First-principles data

* InGaZnO₄ in the amorphous phase, O atom (bonded to 1 In and 3 Zn; 2.91 Å from the defect) at interstitial H (charge -1; as H on metal; nearest metals Zn at 1.6 Å, Ga at 1.9 Å, Zn at 2.7 Å, Zn at 3.0 Å and Zn at 3.6 Å): DFT-r2SCAN (remark: such values missed their lab check; a learned potential made the glass; usually not the lowest form at this charge) ¹⁷O quadrupole coupling constant (C_Q) 3.27 MHz, ηQ 0.47